Simulation summary

## Rh(001) on In2O3(110) (bixbyite structure)
r2SCAN+rVV10 with HSE06 band edges results
n-type barrier height: -0.0686 eV

## PdSi/GaAs(001) stack
r²SCAN results
specific interface energy γi: 0.829 J m⁻²

## cubic Fe4N(100)/monoclinic TaSb2(20-1) interface
r2SCAN+rVV10 results
work per unit area to separate the interface into two free surfaces: 2.87 J m⁻²
closest atomic contact across the interface: 2.57 angstrom
Φ(Fe4N) − Φ(TaSb2): -0.110 eV

## 1L GeSe on a Co(10-10) electrode
r2SCAN+rVV10 with HSE06 band edges results
remark: the sheet didn't stay whole; this method failed a lab check: a barrier's change between two contacts, against spectra
n-type barrier height: 1.04 eV
p-type barrier height: 0.830 eV

## Fm-3m PbS(100) on Pnma BaCu2S2(100)
r2SCAN+rVV10 results
work per unit area to separate the interface into two free surfaces: 0.957 J m⁻²
closest atomic contact across the interface: 2.25 angstrom
interface dipole: -0.968 eV

## orthorhombic Ta3N5(110)/antiperovskite K3OI(100) interface
r2SCAN+rVV10 results
work per unit area to separate the interface into two free surfaces: 2.06 J m⁻²
closest atomic contact across the interface: 1.95 angstrom
interface dipole: 3.99 eV

## film of cubic Ge(111) on orthorhombic SrGa2Te4(010)
r2SCAN+rVV10 with HSE06 band edges results
VBO (Ge relative to SrGa2Te4): 0.961 eV
CBO (Ge relative to SrGa2Te4): 0.785 eV

## film of monoclinic NiPS3(001) on xenotime TbPO4(110)
r2SCAN+rVV10 with HSE06 band edges results
remark: 4f levels left out
VBO (NiPS3 relative to TbPO4): 1.95 eV
CBO (NiPS3 relative to TbPO4): -2.97 eV

## tetragonal YSi2(001)/rhombohedral CdCN2(01-12)
r2SCAN+rVV10 with HSE06 band edges results
remark: this method failed a lab check: a barrier's change between two metals on one substrate
n-type barrier height: 1.66 eV
p-type barrier height: 1.93 eV

## AlGeTe3 [P-31m]
an estimate of the branch point (r2SCAN+rVV10) results
charge neutrality level above the VBM: 0.57 eV

## tetragonal W5Si3(100)/cubic CaO(100) interface
r2SCAN+rVV10 results
remark: this method failed a lab check: work of separation
work per unit area to separate the interface into two free surfaces: 2.00 J m⁻²

## tetragonal CdSnP2(110)/cubic Ge(110) interface
r2SCAN+rVV10 results
work per unit area to separate the interface into two free surfaces: 2.05 J m⁻²
closest atomic contact across the interface: 2.33 angstrom
interface dipole: -0.0583 eV

## orthorhombic Rh2S3(100)/zinc-blende ZnTe(100) interface
r2SCAN+rVV10 results
work per unit area to separate the interface into two free surfaces: 1.08 J m⁻²
closest atomic contact across the interface: 2.44 angstrom
interface dipole: 0.499 eV

## cubic PbSe(110)/tetragonal SnO2(110) interface, fit 3
r2SCAN+rVV10 results
work per unit area to separate the interface into two free surfaces: 0.800 J m⁻²
closest atomic contact across the interface: 2.27 angstrom
interface dipole: -1.17 eV

## cubic ZnS(110)/monoclinic Nb2O5(100) interface
r2SCAN+rVV10 results
work per unit area to separate the interface into two free surfaces: 0.447 J m⁻²
closest atomic contact across the interface: 1.99 angstrom
interface dipole: 0.209 eV

## P-3m1 MgBe2N2(10-11) on Pm-3m BaSnO3(100)
r2SCAN+rVV10 with HSE06 band edges results
VBO (MgBe2N2 relative to BaSnO3): 2.13 eV
CBO (MgBe2N2 relative to BaSnO3): 4.98 eV

## orthorhombic InVO4(011)/cubic RbH(110) interface
r2SCAN+rVV10 results
work per unit area to separate the interface into two free surfaces: 1.15 J m⁻²
closest atomic contact across the interface: 1.73 angstrom
interface dipole: 1.88 eV

## P63/mmc Sm(0001) on Ibam SiS2(100)
r2SCAN+rVV10 with HSE06 band edges results
remark: this method failed a lab check: a barrier's change between two metals on one substrate; 4f levels left out
n-type barrier height: 1.29 eV
p-type barrier height: 2.59 eV

## R-3m PtCoO2(0001) on Fm-3m CaS(100)
r2SCAN+rVV10 results
closest atomic contact across the interface: 2.39 angstrom
interface dipole: 2.65 eV

## PbFI on SnS2
r2SCAN+rVV10 results
interlayer binding energy: 10.7 meV/Å²
separation between the two sheets: 3.58 angstrom
interface dipole: -0.0183 eV

## Ba2CuO2Se [C2/m]
r²SCAN results
magnetization M: 0.00 Bohr magnetons per atom

## MoTe2/ZrSeS heterobilayer
r2SCAN+rVV10 with HSE06 band edges results
remark: this method failed a lab check: barrier for holes
VBO (ZrSeS relative to MoTe2): -1.03 eV

## Ni3FeSe4 [P-43m]
r²SCAN results
magnetization M: 0.01 Bohr magnetons per atom

## fcc Al(100)/rock-salt HgPo(100) interface, fit 2
r2SCAN+rVV10 results
work per unit area to separate the interface into two free surfaces: 1.17 J m⁻²
closest atomic contact across the interface: 2.78 angstrom
Φ(Al) − Φ(HgPo): -0.460 eV

## orthorhombic Ti9Se2(010)/monoclinic LuTaO4(11-1) interface
r2SCAN+rVV10 results
remark: this method failed a lab check: work of separation
work per unit area to separate the interface into two free surfaces: 1.72 J m⁻²

## InGaAs (25% In)/InAs heterostructure (substrate: InP(001))
HSE06 with spin–orbit coupling results
CBO (InAs relative to In0.25Ga0.75As): -0.234 eV
VBO (In0.25Ga0.75As relative to InAs): -0.0564 eV
computed band gap of In0.25Ga0.75As: 0.609 eV
computed band gap of InAs: 0.319 eV

## hexagonal Ti(10-10)/hexagonal BeO(11-20)
r2SCAN+rVV10 with HSE06 band edges results
remark: this method failed a lab check: a barrier's change between two metals on one substrate
n-type barrier height: 4.32 eV
p-type barrier height: 5.28 eV

## hexagonal Co(0001)/tetragonal InGaAs2(100) [zincblende (110)] interface
r2SCAN+rVV10 results
remark: this method failed a lab check: work of separation
work per unit area to separate the interface into two free surfaces: 1.94 J m⁻²

## Er3Si5/InP(110) stack
r2SCAN with HSE06 band edges results
remark: this method failed a lab check: a barrier's change between two contacts on one III–V crystal; this method failed a lab check: a barrier's change between two nitrides or other such compounds on Si or Ge; 4f levels left out
n-type barrier height: 0.420 eV
p-type barrier height: 0.916 eV

## cubic LuPd(110)/tetragonal Ca4Sb2O(001) interface
r2SCAN+rVV10 results
closest atomic contact across the interface: 2.84 angstrom
interface dipole: 0.902 eV

## Fm-3m Al(110) on Pnma PbBi2S4(001), fit 3
r2SCAN+rVV10 results
closest atomic contact across the interface: 2.27 angstrom
interface dipole: -0.600 eV

## cubic ScPt3(100)/tetragonal PrOCl(001) interface
r2SCAN+rVV10 results
closest atomic contact across the interface: 2.53 angstrom
interface dipole: 0.0412 eV